When the reaction BH3(g) → BH2* + H* (dissociative adsorption; BH2 goes to the Si rest atom and H to the Si adatom) at an adatom and the nearest rest atom (bare Si and bare Si) on clean Si(111)-2×2 with adatoms (1.54 nm² cell) is calculated with rev-vdW-DF2//r²SCAN+rVV10 (remark: not checked against measurements), the E_ads before reaction (negative = bound) is -1.52 eV and the energy change on going from the separated reactants to the product is -1.51 eV.

We ran binary-encounter-Bethe (BEB) theory on Hartree-Fock orbitals with an ωB97M-V threshold on gaseous LaH3 (name: lanthanum trihydride) (remark: not checked against measurements; Hartree-Fock's electronic state may differ from DFT's) and found that its total EI cross section (10 eV) is 0.445 Å², its total EI cross section (12 eV) is 1.86 Å², its total EI cross section (15 eV) is 3.66 Å², its total EI cross section (20 eV) is 5.61 Å², its total EI cross section (30 eV) is 7.36 Å² and its total EI cross section (50 eV) is 8.27 Å².